DFT results

trigonal CdSe (P3_121, trigonal) by HSE06 (remark: doubtful: the result may owe much to the strain of another method's geometry) -> calculated band gap Eg 0.9 eV; vs observed: CdSe (phase not stated): band gap 1.7 eV (bulk macrocrystals)